Compound	Case	Method	Remark	Result
hydroxylated α-Al2O3(0001) surface with 15.3 bridging OH groups per nm²	F atom (bonded to P; accepting 2 H bonds from O; one of 4 alike) of intact adsorbed PF5, coverage 0.73 per nm²	PBEsol ΔSCF on r²SCAN+rVV10 geometries	not checked against measurements; at best metastable, as a reacted form is lower; a bond of the surface opens	core-level F 1s binding-energy shift (relative to F bonded to P in gaseous PF5, a mean over 5 such atoms) -3.92 eV
Si(100)-(2×1):H,NH2 with one of each on every dimer and all NH2 along the same edge of the row	F atom (in CHF2; bonded to C; accepting an H bond from N; one of 2 alike) of reacted CF2 (turned into CHF2 (with H from the slab, on N)), coverage 0.85 per nm²	HSE06 ΔSCF on r²SCAN+rVV10 geometries	not checked against measurements; other products may be lower	core-level F 1s binding-energy shift (relative to F bonded to C in gaseous CF2) -4.44 eV